First-principles data

1. NbTa2VO8 [Cmmm, no. 65]: rSCAN mean density of states in a window of roughly ±0.4 eV centred on EF 0.347 states/eV per atom, degree of spin polarisation around EF 45.86 %, largest single-site spin moment (m_max) 2.223 Bohr magnetons
2. Ta3SnS6 [P63/mcm], +2% biaxial strain in the (11-20) plane, other dimensions held: GGA-PBEsol mean density of states in a window of roughly ±0.4 eV centred on EF 0.262 states/eV per atom, E_strained − E_unstrained 7.974 meV per atom, ⟨σ∥⟩ (tension positive) 3.091 GPa